Calculated properties

Task: estimate the harmonic transition-state theory on r2SCAN+rVV10//rev-vdW-DF2 result for the dissociation of adsorbed CH2CCHCCH2 into adsorbed CH2CCHCCH and H on the Al/Rh-terminated RhAl(110) surface (remark: the same calculation in rev-vdW-DF2 missed its lab check on barriers; the barrier may be far too high, as the path may not begin at the reactant's lowest pose).
Answer: log10(kf/s⁻¹) at 200 °C 6.2, log10(kf/s⁻¹) at 300 °C 7.5, log10(kf/s⁻¹) at 400 °C 8.4 and lg(k_rev/s⁻¹) at 300 °C, site-normalised, unit coverages 6.8

Q: What does optB86b-vdW on r2SCAN geometries give for Mo on Si's site in Ti5Si3 (P63/mcm) (rich limits set by the pure elements or spontaneous vacancies, ignoring other compounds) (remark: not checked against measurements)?
A: The solution energy of Mo under Ti-rich conditions, relative to bulk Mo is 0.92 eV and the solution energy of Mo under Si-rich conditions, relative to bulk Mo is 2.99 eV.

Task: estimate the r2SCAN on r2SCAN+rVV10 geometries result for a C atom (bonded to 3 H and C; one of 5 alike) of intact adsorbed Nb(OEt)5 on hydroxylated α-cristobalite SiO2(101) (single silanols, 4.9 OH/nm²) (adsorbate coverage of 0.61 per nm²).
Answer: Bader atomic charge q(C) in the electronic ground state -0.01 e, net Bader charge of the core-ionized carbon atom, core-hole charge included -1.12 e, core-hole-induced increase in the adsorbate's Bader electron count (overestimates CT) 0.05 and initial-state C 1s CLS range over like atoms (max − min) 0.29 eV

Task: estimate the HSE06 result for the V_Ga–F_N center in wurtzite GaN (net magnetization 1 μB (q = 0), 0 μB (q = -1)) (remark: such values missed their lab check).
Answer: structural relaxation energy of the q = 0 state from the atomic positions of the q = -1 state 0.54 eV, Huang–Rhys factor S for relaxation in charge state 0 from the geometry of charge state -1 13, effective mode energy in charge state 0, one-dimensional 0/-1 configuration coordinate 36 meV, structural relaxation energy of the q = -1 state from the atomic positions of the q = 0 state 0.66 eV, Huang–Rhys factor S for relaxation in charge state -1 from the geometry of charge state 0 15 and effective mode energy in charge state -1, one-dimensional 0/-1 configuration coordinate 39 meV

Q: What does LAK on r2SCAN geometries give for an In atom (bonded to 5 O at 2.10 to 2.32 Å) in a-InGaZnO (In:Ga:Zn = 10:1:1) (pristine structure from quench run 4) (remark: such values missed their lab check, which had only other elements; a learned potential made the glass)?
A: The indium-115 quadrupolar coupling C_Q is -113 MHz.

Q: What does rev-vdW-DF2 give for COH* dissociation to CO* + H* at the (321) surface of molybdenum?
A: The length of the breaking O-H bond in the transition state is 1.23 Å, the absolute value of the transition-state imaginary frequency, frozen slab is 1326 cm^-1, the net charge on the adsorbate at the saddle point (Bader partitioning) is -1.12 e and the ZPE correction to the forward barrier is -0.17 eV.

Task: estimate the LAK on r2SCAN geometries result for an O atom (bonded to 1 In, 1 Ga and 1 Zn; 3.39 Å from the defect) at an O vacancy (charge 0; the missing O was bonded to 1 In and 2 Zn; nearest metals Zn at 1.6 Å, In at 1.8 Å, Zn at 2.1 Å, Zn at 3.8 Å and In at 4.0 Å) in low-density a-InGaZnO4 model with ρ = 5.24 g·cm⁻³ (remark: such values missed their lab check; a learned potential made the glass).
Answer: ¹⁷O quadrupolar coupling constant C_Q 4.53 MHz

Q: What does r2SCAN+rVV10 give for the reaction O-H* + Mo(PhEt)2 → O-Mo(PhEt)(PhEt·H)* (Mo(PhEt)2 = bis(ethylbenzene)molybdenum) at a full inhibitor layer of acetylacetone (enol) (bound by Hacac + OH* → C5H7O2* + H2O; 3.6 per nm²) on amorphous Al2O3 with 7.2 OH/nm² (supercell area of 1.11 nm²) (remark: not checked against measurements; a higher saddle may lie on the way; one patch of a glass that a learned potential made; the slab has a lower form)?
A: The TS energy relative to separated reactants is 3.89 eV and the increase in TS energy caused by the inhibitor, relative to the uninhibited surface, each at its best site is 3.62 eV.

Q: What does ωB97M-V/SMD//B3LYP-D4 give for the cleavage of the Ge–O bond by aqueous OH⁻ in the GeCl2(OH)-OGeH3 cluster model of GeO2 (1 M etchant, 3 more waters treated explicitly, associative channel) (remark: this method missed its lab check)?
A: The ΔE(IM3, adduct) relative to separated reactants is -119.7 kJ/mol, the ΔEel(separated reactants → TS4, Ge–O scission) is -109.5 kJ/mol and the electronic energy change from the isolated reactants to the product complex is -140.1 kJ/mol.

Task: estimate the DD-r2SCAN result for Ta_Zr in m-ZrO2 (minimum-energy configuration at every charge state) (remark: the supercell may bias an open shell's anisotropy; not checked against measurements).
Answer: lowest principal value of the force dipole tensor at defect charge q = 0 (positive when it dilates the crystal) -6.1 eV, second-largest principal component of the elastic dipole tensor for charge state 0 (positive if the defect expands the lattice) -3.0 eV and largest principal value of the elastic dipole tensor in charge state 0 (positive for lattice expansion) -0.6 eV

Task: estimate the r2SCAN+rVV10 result for the reaction Si-CH3 + HCl → Si-Cl + CH4 of one molecule with one Si-CH3 bond in amorphous hydrogenated silicon carbide (a-SiC:H) containing 42 at.% hydrogen (Si40C44H60 model) (at one 1.89 Å bond picked for a low product, with the attacked Si bonded to 4 C, and the leaving C to 3 H and 1 Si at angles of 104°, 109° and 122° to the bond, at the transition state) (remark: the glass is a bond-switching model; the highest of 2 saddles).
Answer: imaginary wavenumber ν̃‡ with the spectator glass atoms fixed 662 cm^-1, Si(attacked)–C(leaving) distance 2.09 Å, Si–Cl distance (attacked atom to the molecule's Cl) 4.80 Å, distance between the attacking molecule's chlorine and the transferring hydrogen 1.80 Å and internuclear distance r from the migrating H to the leaving-group C 1.28 Å

Q: What does LAK on r2SCAN geometries give for a Zn atom (bonded to 5 O at 1.99 to 2.28 Å) in amorphous In-Ga-Zn oxide (In:Ga:Zn = 5:1:3) (defect-free, quenched sample 1) (remark: such values missed their lab check; a learned potential made the glass)?
A: The C_Q (e²qQ/h) of ⁶⁷Zn is 18.1 MHz.

Q: What does rev-vdW-DF2 give for Nb3I8 (R-3m) (remark: not checked against measurements; open d shells are described poorly without a U)?
A: The ΔfH at T = 298 K, harmonic, referenced to Nb(s) + I2(g) at p(I2) = 1 bar is -0.819 eV/atom.

Q: What does rev-vdW-DF2 give for XeF2/Ti(0001), clean surface (coverage 0.84 per nm², reacted: split into Xe (unbound) and 2 × F (on Ti), 2 Xe-F bonds opened) (remark: the same calculation in r2SCAN+rVV10 missed its lab check; the program warned about an electronic state)?
A: The reactive chemisorption energy, gas-phase reference (negative = exothermic) is -9.68 eV.

Task: estimate the LAK + a wind-force scattering model result for the vacancy-mediated Al self-diffusion jump in Os2Al3 (I4/mmm) (Al(4e) → equivalent Al(4e), d = 2.68 Å, jump vector (-0.5, -0.5, 0.11) in units of a, b, c) (remark: the same calculation in r2SCAN missed its lab check; its sign is often wrong in transition metals).
Answer: electromigration wind-force coefficient K, Z*_wind × ρ, with j parallel to the jump vector (negative = force in the direction of electron flow) -151 micro-ohm cm

Q: What does a mean-field microkinetic model on rev-vdW-DF2 (worse than guessing on published processes) give for thermal ALD of Ni2Si on Ni-terminated δ-Ni2Si(100) (axes b < a < c) from NiCp(NO), then SiH3N(CH3)2 (doses: 10 Pa for 2 s then 100 Pa for 10 s, with 5 s purges) (remark: this model missed its lab check; the precursor already loosens a ligand as it lands; the model has no sink for the precursor's carbon, so any that stays limits growth; saturation is unsure, as dense layers rebuild the surface; no growth of Ni2Si, with solid SiO2 favoured; that may be false, as this functional puts deposition too far uphill; a gap in growth may be false, as a full layer can jam in the model)?
A: The net Ni growth per cycle at 300 °C is 0.00 atoms/nm² and the net Si growth per cycle at 300 °C is 0.00 atoms/nm².